DFT results

Crystal & Symmetry & Case & Method & Remark & Result \\
\hline
scandium-doped Hf$_{0.5}$Zr$_{0.5}$O$_{2}$ in the polar Pca2_1 phase, Sc on 12.5% of cation sites with compensating V_O on 3.12% of O sites & - & stress-free, one quasi-random Hf14Zr14Sc4O62 cell, uniform polarization reversal with oxygen crossing the cation planes, through Pbcm & r²SCAN+rVV10 & - & volume per cation site (at the transition state) 32.98 Å³; theoretical band gap (at the transition state) 3.52 eV \\
dissociative ionization of gas-phase SnFCl$_{3}$ by electron impact to give SnFCl$_{2}$⁺ + Cl + 2e⁻ & - & - & ωB97M-V//ωB97X-D3(BJ) & not checked against measurements & thermochemical threshold energy at 0 K 12.61 eV \\
amorphous mixed oxide of indium, gallium and zinc in the atomic proportions 2:1:2 & - & In atom (with a share of the trapped electrons; neighbours O at 2.02, 2.11, 2.12 and 2.19 Å; nearest metal Zn at 2.96 Å; 2.21 Å from the defect) at an O vacancy holding one H (charge -1; as H on metal; the missing O was bonded to 3 In and 1 Ga; nearest metals Ga at 1.6 Å, In at 2.2 Å, In at 2.4 Å, In at 2.5 Å and Ga at 3.4 Å) & DFT-r2SCAN & not checked against measurements; a learned potential made the glass; the structure isn't a minimum in HSE06; it may ionize in a larger cell; metals trap two of the electrons, and in HSE06 such forms are almost never as stable as charge +1; without the cell's charged background, about 0.2 eV higher per unit of positive charge; with the core hole its sign may differ & initial-state In 1s binding-energy shift (relative to its element's mean in the defect-free film) 0.22 eV; initial-state In 1s binding-energy shift (relative to the same atom without the defect) 0.14 eV \\
Ni$_{2}$Si & Pnma & freestanding 0.64-nm-diameter nanowire oriented along the [001] direction, 21 atoms per repeat, as Ni14Si7 & DFT-r2SCAN & - & density of states at the Fermi level (broadened, with the Fermi level inside its gap) 0.396 states/(eV atom) \\
one hydrogen atom per cell adsorbed on CsCl-type IrAl(110) & - & 101 Å² surface cell & DFT-r2SCAN & not checked against measurements; a wider cell would probably scatter more & fraction of reflected electrons that keep their in-plane wavevector 0.95; fraction of electrons reflected into another band 0.05 \\
α-cristobalite SiO$_{2}$(101) with a single-silanol density of 4.9 nm⁻² & - & gain peak (mostly the symmetric C-H stretch of CH3 bonded to O) in the infrared difference spectrum (after less before, reacting groups only, field normal to the surface, 20 cm-1 line width) of the step O-H* + SiPh(OMe)3 → O-SiPh(OMe)2* + MeOH, 1.6 nm² cell & r²SCAN+rVV10 & such values missed their lab check in r2SCAN+rVV10; the product may have lower forms & harmonic wavenumber 3015 cm-1 \\
reaction TiNI* + H* → TiN* + HI* on N/Ti-terminated TiN(100) & - & - & harmonic transition-state theory on r²SCAN+rVV10//rev-vdW-DF2 & the same calculation in rev-vdW-DF2 missed its lab check on barriers; no saddle, and the path may rise further & log10 of the forward rate constant in s⁻¹ (200 °C, per site at unit coverages) -15.6; log10 of the forward rate constant in s⁻¹ (300 °C, per site at unit coverages) -10.4; log10 of the forward rate constant in s⁻¹ (400 °C, per site at unit coverages) -6.7; log10 of the backward rate constant in s⁻¹ (300 °C, per site at unit coverages) 13.1 \\
the gas-phase ligand exchange ZrCl4 + Al(C2H5)3 → Zr(C2H5)Cl3 + Al(C2H5)2Cl & - & - & collision-limit rate theory on PBE0-D3(BJ)//ωB97X-D3(BJ) & not checked against measurements; no saddle was found, and the real rate may be far lower & log10 of an upper bound on the rate constant in cm³ molecule⁻¹ s⁻¹ (100 °C, high-pressure limit) -9.7; log10 of an upper bound on the rate constant in cm³ molecule⁻¹ s⁻¹ (200 °C, high-pressure limit) -9.6; log10 of an upper bound on the rate constant in cm³ molecule⁻¹ s⁻¹ (300 °C, high-pressure limit) -9.5; log10 of an upper bound on the rate constant in cm³ molecule⁻¹ s⁻¹ (400 °C, high-pressure limit) -9.5 \\
the reaction Ir(MeCp)(chd)* → Ir(cyclo[C(CH2)CHCHCHCH])(chd)* + H* on Ir(111) precovered with 3.7 NH per nm² & - & 1.61 nm² cell, chd: 1,3-cyclohexadiene & harmonic transition-state theory on RPBE//rev-vdW-DF2 & the search may have missed a lower arrangement of the layer; any barrier to entering the layer is left out; may be too fast, as any rise to the separated fragments isn't counted & log10 of the reaction probability per collision from the gas (300 °C, if the layer doesn't block it) -19.2 \\
LaF3(0001) & - & ligand transfer F* + AlCl(CH3)2 → CH3* + AlFCl(CH3), which hands CH3 to a top La atom (originally bonded to 9 F), 1.33 nm² cell & r²SCAN+rVV10 & not checked against measurements & adsorption energy before reaction (negative if bound) -1.94 eV; reaction energy (from the separated reactants to the separated products) 1.04 eV; reaction energy (from the separated reactants to the adsorbed products, before desorption) 0.08 eV; desorption energy of the gaseous product 0.96 eV \\
one Rh atom on unsupported 1T-PtSe$_{2}$ monolayer with one missing Pt atom & - & - & rev-vdW-DF2 on r²SCAN+rVV10 geometries & the same calculation in r2SCAN+rVV10 missed its lab check; may not be converged & energy relative to the free atom (at the transition state for passing through) -3.48 eV; energy relative to an adatom on the pristine sheet (at the transition state for passing through) -0.14 eV \\
isolated neutral S–Xe atom pair & - & lowest electronic state found, spin-unrestricted & scalar-relativistic r²SCAN & - & expectation value of S² (2 Å apart) 0.00; expectation value of S² (2.2 Å apart) 0.00; expectation value of S² (2.4 Å apart) 0.00; expectation value of S² (2.6 Å apart) 2.01; expectation value of S² (2.8 Å apart) 2.01; expectation value of S² (3 Å apart) 2.01 \\
CCHCCHC on the (111) surface of nickel & - & - & rev-vdW-DF2 & - & net Bader charge on the adsorbate -1.10 e; work function change on adsorption (one adsorbate per 0.85 nm²) -0.49 eV; highest harmonic wavenumber of the adsorbate 2991 cm-1 \\
perovskite CaTiO3 with 1 Ta for Ti and 1 N for O in 8 formula units & - & lowest arrangement found, stress-free, space group P1, pseudocubic axes a ≤ b ≤ c, single domain at 0 K and fixed strain & DFT (LDA) & the same calculation in r2SCAN+rVV10 missed its lab check; functionals disagree on how polar it is; the cell is polar, so this may be a frozen ferroelectric's response; r2SCAN+rVV10 overestimates undoped CaTiO3's permittivity & permittivity between fields of ±1 MV/cm (along b) 137; polarization induced by 1 MV/cm (along b, in the stiffer sense) 10.79 μC/cm²; energy density stored at 1 MV/cm (along b, in the stiffer sense) 4.56 J/cm³; polarization induced by 1 MV/cm (along b, in the softer sense) 13.31 μC/cm²; energy density stored at 1 MV/cm (along b, in the softer sense) 4.80 J/cm³ \\
gas-phase reaction Hf(CH3)2Cp2 + Si(OH)(OSiH3)3 → Hf(CH3)Cp2(OH) + Si(CH3)(OSiH3)3 & - & second reactant: a molecular model of a lone silanol; surface modeled: silica & ωB97M-V//ωB97X-D3(BJ) & not checked against measurements & activation enthalpy at 298 K (from separated reactants, singlet path) 46.7 kJ/mol \\
gas-phase dissociation PdCpF⁺ → PdCp + F⁺ & - & - & ωB97M-V//ωB97X-D3(BJ) & not checked against measurements; a structure keeps a stray imaginary mode & dissociation energy at 0 K 13.10 eV \\